Calculated properties

Task: estimate the transition-state theory on r2SCAN+rVV10 (no better than guessing on published processes) result for the initial uptake of tris(acetylacetonato)iridium with no inhibitor on bare Ru(0001) surface versus an amorphous Si3N4 surface with 4.3 NH2 per nm² and 4.3 NH per nm² (precursor partial pressure 10 Pa) (remark: this method missed its lab check on sticking probabilities; first steps on ideal surfaces, not a film's selectivity; one patch of a glass that a learned potential made; the slab has a lower form; this approach missed its lab check on selectivity; uptake on Ru(0001) may be too high).
Answer: log10 of the uptake selectivity for Ru(0001) over Si3N4 (ratio of rates) at 150 °C 16.5, log10 of the uptake selectivity for Ru(0001) over Si3N4 (ratio of rates) at 250 °C 14.7 and log10 of the uptake selectivity for Ru(0001) over Si3N4 (ratio of rates) at 350 °C 13.5